DFT results

Formula & Space group & Case & Method & Remark & Result \\
\hline
Cu & Fm-3m, no. 225 & suspended (111)-oriented film, 1.45 nm in thickness,, 7 monolayers, 300 K, transport along [10-1] & r2SCAN meta-GGA & not checked against measurements & ballistic Landauer conductance per width 22.7 G₀/nm; Sharvin conductance per unit area 1.22 ×10¹⁵ S/m²; area-normalized ballistic conductance relative to bulk 1.04; σ/σ_bulk in the constant relaxation time approximation with τ = τ_bulk 0.967 \\
Ru & P63/mmc & free-standing 1.41 nm thick (10-10) film, 12 atomic layers, both faces Ru-terminated and cut 0.78 Å above the next layer, 300 K, current along [0001] & RPBE on rescaled r²SCAN geometries & not checked against measurements; functionals differ widely on its moments & width-normalized ballistic conductance at ΔEF = -0.2 eV 19.0 G₀/nm; width-normalized ballistic conductance at ΔEF = -0.1 eV 19.8 G₀/nm; width-normalized ballistic conductance at ΔEF = +0.1 eV 19.8 G₀/nm; width-normalized ballistic conductance at ΔEF = +0.2 eV 21.5 G₀/nm \\
Ir & Fm-3m, no. 225 & suspended (111)-oriented film, 0.89 nm in thickness,, 4 monolayers, 300 K, transport along [10-1] & PBEsol + non-self-consistent spin-orbit coupling on rescaled r²SCAN geometries & not checked against measurements & ballistic Landauer conductance per width 17.6 G₀/nm; Sharvin conductance per unit area 1.54 ×10¹⁵ S/m²; area-normalized ballistic conductance relative to bulk 0.796; σ/σ_bulk in the constant relaxation time approximation with τ = τ_bulk 0.602 \\
Mo & Im-3m, no. 229 & suspended (110)-oriented film, 1.78 nm in thickness,, 8 layers of atoms, upper face decorated with ordered nitrogen adatoms (7.1 nm⁻²), J ∥ [001], T = 300 K & RPBE on rescaled r²SCAN geometries & not checked against measurements & width-normalized ballistic conductance at ΔEF = -0.2 eV 21.4 G₀/nm; width-normalized ballistic conductance at ΔEF = -0.1 eV 21.2 G₀/nm; width-normalized ballistic conductance at ΔEF = +0.1 eV 20.3 G₀/nm; width-normalized ballistic conductance at ΔEF = +0.2 eV 21.8 G₀/nm \\
NiSi & Pnma, no. 62 & suspended (010)-oriented film, 1.84 nm in thickness,, 11 layers of atoms, upper face decorated with ordered hydrogen adatoms (3.5 nm⁻²), J ∥ [001], T = 300 K & r2SCAN meta-GGA & not checked against measurements & ballistic Landauer conductance per width 8.28 G₀/nm; Sharvin conductance per unit area 0.350 ×10¹⁵ S/m²; area-normalized ballistic conductance relative to bulk 0.696; σ/σ_bulk in the constant relaxation time approximation with τ = τ_bulk 0.403; ballistic conductance relative to the clean film along the same crystal direction 0.795 \\
Ta & Im-3m, no. 229 & suspended (110)-oriented film, 0.7 nm in thickness,, 3 layers of atoms, upper face decorated with ordered oxygen adatoms (6.5 nm⁻²), J ∥ [1-1-1], T = 300 K & PBEsol on rescaled r²SCAN geometries & not checked against measurements & ballistic Landauer conductance per width 8.39 G₀/nm; Sharvin conductance per unit area 0.934 ×10¹⁵ S/m²; area-normalized ballistic conductance relative to bulk 0.519; σ/σ_bulk in the constant relaxation time approximation with τ = τ_bulk 0.280; ballistic conductance relative to the clean film along the same crystal direction 0.641 \\
RuAl & Pm-3m, no. 221 & suspended (110)-oriented film, 0.42 nm in thickness,, 2 monolayers, 300 K, transport along [001] & RPBE on rescaled r²SCAN geometries & not checked against measurements & width-normalized ballistic conductance at ΔEF = -0.2 eV 5.72 G₀/nm; width-normalized ballistic conductance at ΔEF = -0.1 eV 5.48 G₀/nm; width-normalized ballistic conductance at ΔEF = +0.1 eV 4.51 G₀/nm; width-normalized ballistic conductance at ΔEF = +0.2 eV 4.29 G₀/nm \\
W & Im-3m, no. 229 & suspended (110)-oriented film, 0.67 nm in thickness,, 3 layers of atoms, upper face decorated with ordered hydrogen adatoms (7 nm⁻²), J ∥ [1-1-1], T = 300 K & PBEsol + non-self-consistent spin-orbit coupling on rescaled r²SCAN geometries & not checked against measurements & ballistic Landauer conductance per width 9.10 G₀/nm; Sharvin conductance per unit area 1.05 ×10¹⁵ S/m²; area-normalized ballistic conductance relative to bulk 1.21; σ/σ_bulk in the constant relaxation time approximation with τ = τ_bulk 0.834; ballistic conductance relative to the clean film along the same crystal direction 0.770 \\
Rh & Fm-3m, no. 225 & suspended (111)-oriented film, 0.66 nm in thickness,, 3 layers of atoms, upper face decorated with ordered nitrogen adatoms (8 nm⁻²), J ∥ [1-21], T = 300 K & r2SCAN meta-GGA & not checked against measurements; magnetic here, unlike the bulk, perhaps spuriously; functionals differ widely on its moments; the adsorbed layer is unstable against desorbing as molecules & width-normalized ballistic conductance at ΔEF = -0.2 eV 12.5 G₀/nm; width-normalized ballistic conductance at ΔEF = -0.1 eV 12.2 G₀/nm; width-normalized ballistic conductance at ΔEF = +0.1 eV 11.4 G₀/nm; width-normalized ballistic conductance at ΔEF = +0.2 eV 11.7 G₀/nm \\
Pd2Si & P-62m, no. 189 & suspended (0001)-oriented film, 0.55 nm in thickness,, 3-atomic-layer slab, Pd/Si-terminated on both sides with an as-cut spacing of 1.75 Å to the next Pd/Si layer, transport along [11-20] at 300 K & PBEsol on rescaled r²SCAN geometries & not checked against measurements & width-normalized ballistic conductance at ΔEF = -0.2 eV 2.66 G₀/nm; width-normalized ballistic conductance at ΔEF = -0.1 eV 3.43 G₀/nm; width-normalized ballistic conductance at ΔEF = +0.1 eV 6.96 G₀/nm; width-normalized ballistic conductance at ΔEF = +0.2 eV 6.63 G₀/nm \\
TaAs & I41md, no. 109 & suspended (100)-oriented film, 0.69 nm in thickness,, 4 monolayers, 300 K, transport along [010] & PBEsol on rescaled r²SCAN geometries & not checked against measurements; very sensitive to the Fermi level & ballistic Landauer conductance per width 2.17 G₀/nm; Sharvin conductance per unit area 0.245 ×10¹⁵ S/m²; area-normalized ballistic conductance relative to bulk 6.05; σ/σ_bulk in the constant relaxation time approximation with τ = τ_bulk 2.79 \\
MoP & P-6m2 & free-standing 1.11 nm thick (0001) film, 7 atomic layers, both faces P-terminated, 300 K, current along [1-100] & RPBE on rescaled r²SCAN geometries & not checked against measurements; very sensitive to the Fermi level & ballistic Landauer conductance per width 4.31 G₀/nm; Sharvin conductance per unit area 0.298 ×10¹⁵ S/m²; area-normalized ballistic conductance relative to bulk 0.500; σ/σ_bulk in the constant relaxation time approximation with τ = τ_bulk 0.279 \\
CuAl2 & I4/mcm, no. 140 & suspended (101)-oriented film, 3 nm in thickness,, [010] transport at 300 K, 48 atomic layers, two Al-terminated surfaces with an as-cut outer Al–Cu interlayer distance of 0.34 Å & RPBE on rescaled r²SCAN geometries & not checked against measurements & ballistic Landauer conductance per width 23.1 G₀/nm; Sharvin conductance per unit area 0.585 ×10¹⁵ S/m²; area-normalized ballistic conductance relative to bulk 0.621; σ/σ_bulk in the constant relaxation time approximation with τ = τ_bulk 0.395 \\
ZrN & Fm-3m, no. 225 & suspended (110)-oriented film, 0.65 nm in thickness,, 4 monolayers, 300 K, transport along [1-10] & PBEsol on rescaled r²SCAN geometries & not checked against measurements; functionals differ widely on its moments & ballistic Landauer conductance per width 6.36 G₀/nm; Sharvin conductance per unit area 0.765 ×10¹⁵ S/m²; area-normalized ballistic conductance relative to bulk 0.669; σ/σ_bulk in the constant relaxation time approximation with τ = τ_bulk 0.410 \\
NiAl & Pm-3m & free-standing 1.07 nm thick (111) film, 13 atomic layers, both faces Al-terminated, 300 K, current along [10-1] & PBEsol on rescaled r²SCAN geometries & not checked against measurements & width-normalized ballistic conductance at ΔEF = -0.2 eV 11.1 G₀/nm; width-normalized ballistic conductance at ΔEF = -0.1 eV 10.3 G₀/nm; width-normalized ballistic conductance at ΔEF = +0.1 eV 10.6 G₀/nm; width-normalized ballistic conductance at ΔEF = +0.2 eV 11.6 G₀/nm \\
Al3Sc & Pm-3m, no. 221 & suspended (110)-oriented film, 0.72 nm in thickness,, 5-atomic-layer slab, Al termination on both surfaces, ordered F overlayer adsorbed on the upper one at a coverage of 4.2 atoms/nm², 300 K, current ∥ [1-10] & RPBE on rescaled r²SCAN geometries & not checked against measurements & ballistic Landauer conductance per width 4.95 G₀/nm; Sharvin conductance per unit area 0.525 ×10¹⁵ S/m²; area-normalized ballistic conductance relative to bulk 0.934; σ/σ_bulk in the constant relaxation time approximation with τ = τ_bulk 0.592; ballistic conductance relative to the clean film along the same crystal direction 0.798 \\
MoSi2 & I4/mmm, no. 139 & suspended (001)-oriented film, 0.78 nm in thickness,, 6-atomic-layer slab, both surfaces Si-terminated, unrelaxed spacing of 1.29 Å to the subsurface Mo layer, ordered F adlayer (9.7 atoms/nm²) on the top surface, T = 300 K, transport along [110] & r2SCAN meta-GGA & not checked against measurements & width-normalized ballistic conductance at ΔEF = -0.2 eV 4.60 G₀/nm; width-normalized ballistic conductance at ΔEF = -0.1 eV 4.53 G₀/nm; width-normalized ballistic conductance at ΔEF = +0.1 eV 6.02 G₀/nm; width-normalized ballistic conductance at ΔEF = +0.2 eV 6.58 G₀/nm \\
IrSi & Pnma, no. 62 & suspended (100)-oriented film, 0.55 nm in thickness,, [010] transport at 300 K, 6 atomic layers, two Si-terminated surfaces with an as-cut outer Si–Ir interlayer distance of 1.00 Å & PBEsol + non-self-consistent spin-orbit coupling on rescaled r²SCAN geometries & not checked against measurements & width-normalized ballistic conductance at ΔEF = -0.2 eV 5.21 G₀/nm; width-normalized ballistic conductance at ΔEF = -0.1 eV 4.41 G₀/nm; width-normalized ballistic conductance at ΔEF = +0.1 eV 2.80 G₀/nm; width-normalized ballistic conductance at ΔEF = +0.2 eV 3.05 G₀/nm \\
IrAl & Pm-3m, no. 221 & suspended (110)-oriented film, 1.06 nm in thickness,, 5 layers of atoms, upper face decorated with ordered nitrogen adatoms (7.9 nm⁻²), J ∥ [1-10], T = 300 K & PBEsol + non-self-consistent spin-orbit coupling on rescaled r²SCAN geometries & not checked against measurements & width-normalized ballistic conductance at ΔEF = -0.2 eV 6.90 G₀/nm; width-normalized ballistic conductance at ΔEF = -0.1 eV 6.62 G₀/nm; width-normalized ballistic conductance at ΔEF = +0.1 eV 5.08 G₀/nm; width-normalized ballistic conductance at ΔEF = +0.2 eV 4.47 G₀/nm \\
TaN & P-6m2, no. 187 & suspended (0001)-oriented film, 0.72 nm in thickness,, 5-atomic-layer slab, Ta termination on both surfaces, ordered N overlayer adsorbed on the upper one at a coverage of 6.7 atoms/nm², 300 K, current ∥ [11-20] & r2SCAN meta-GGA & not checked against measurements & ballistic Landauer conductance per width 6.97 G₀/nm; Sharvin conductance per unit area 0.749 ×10¹⁵ S/m²; area-normalized ballistic conductance relative to bulk 20.9; σ/σ_bulk in the constant relaxation time approximation with τ = τ_bulk 17.5 \\
CoSi & P213, no. 198 & suspended (100)-oriented film, 1.31 nm in thickness,, 24 atomic planes, Co/Si-terminated top and bottom, each cut 0.87 Å above the next Co/Si plane, 300 K, J ∥ lower-σ in-plane <100> axis & RPBE on rescaled r²SCAN geometries & not checked against measurements; functionals differ widely on its moments & width-normalized ballistic conductance at ΔEF = -0.2 eV 3.78 G₀/nm; width-normalized ballistic conductance at ΔEF = -0.1 eV 3.82 G₀/nm; width-normalized ballistic conductance at ΔEF = +0.1 eV 4.11 G₀/nm; width-normalized ballistic conductance at ΔEF = +0.2 eV 3.66 G₀/nm \\
TiSi2 & Fddd, no. 70 & suspended (001)-oriented film, 0.64 nm in thickness,, axes a, b, c in increasing length, film of 3 atomic layers with an ordered H adsorbate layer of 5.1 atoms per nm² on top, conduction along [100] at 300 K & RPBE on rescaled r²SCAN geometries & not checked against measurements & ballistic Landauer conductance per width 3.32 G₀/nm; Sharvin conductance per unit area 0.398 ×10¹⁵ S/m²; area-normalized ballistic conductance relative to bulk 0.602; σ/σ_bulk in the constant relaxation time approximation with τ = τ_bulk 0.322; ballistic conductance relative to the clean film along the same crystal direction 0.641 \\
Al & Fm-3m, no. 225 & suspended (111)-oriented film, 0.46 nm in thickness,, 2 monolayers, 300 K, transport along [10-1] & RPBE on rescaled r²SCAN geometries & not checked against measurements & width-normalized ballistic conductance at ΔEF = -0.2 eV 10.1 G₀/nm; width-normalized ballistic conductance at ΔEF = -0.1 eV 10.3 G₀/nm; width-normalized ballistic conductance at ΔEF = +0.1 eV 9.89 G₀/nm; width-normalized ballistic conductance at ΔEF = +0.2 eV 9.25 G₀/nm \\
WSi2 & I4/mmm & free-standing 2.97 nm thick (101) film, 30 atomic layers, both faces Si-terminated and cut 0.99 Å above the next W layer, 300 K, current along [010] & PBEsol + non-self-consistent spin-orbit coupling on rescaled r²SCAN geometries & not checked against measurements & width-normalized ballistic conductance at ΔEF = -0.2 eV 14.5 G₀/nm; width-normalized ballistic conductance at ΔEF = -0.1 eV 12.3 G₀/nm; width-normalized ballistic conductance at ΔEF = +0.1 eV 8.76 G₀/nm; width-normalized ballistic conductance at ΔEF = +0.2 eV 7.60 G₀/nm \\